Crystal & Theory & Remark & Saddle-point energy for passage through the sheet, referenced to the gas phase [eV] \\
\hline
one Ne atom on free-standing graphene with a trivacancy & RPBE-D3(0) on r2SCAN+rVV10 geometries & r2SCAN+rVV10 missed its lab check on the few such cases measured; partly strain, at r2SCAN+rVV10's lattice constant & 3.18 \\